According to HSE06 hybrid DFT, a (110)-oriented triclinic As2BaSe6Te2 surface [P-1, #2] (thickness t = 8.6 Å) has an E_vac − E_VBM of 5.31 eV.